Calculated properties

Q: What does r2SCAN+rVV10 give for one adsorbed iridium atom on a dimerized Si(100)-(2×1) surface whose dimer atoms each carry a single chlorine atom (remark: the adatom is metastable, as it's lower once it enters or rearranges the surface; it lies within the top layers, so is no ordinary adatom)?
A: The nearest Si neighbor distance at the minimum-energy binding site is 2.32 Å, the Δz from the clean surface's topmost atom, at the most stable binding site is -2.28 Å, the net atomic charge from Bader analysis at the most stable site is -1.80 e and the absolute value of the Hirshfeld-projected spin moment on the adatom, most stable site is 0.26 Bohr magnetons.

Q: What does r2SCAN+rVV10 give for a single Ru adatom on bare C54-TiSi2(001) (remark: probably depends on the cell's size; the thin slab distorts; the surface is metastable, as it has a lower form)?
A: The distance to the closest Si atom at the transition state for the easiest surface hop is 2.19 Å, the adatom height at the transition state of the easiest hop, relative to the clean surface's outermost atom is 1.41 Å, the net atomic charge from Bader analysis at the saddle of the easiest hop is -1.01 e and the magnitude of the Hirshfeld atomic spin population N↑ − N↓ of the adatom at the easiest hop's saddle point is 0.00 Bohr magnetons.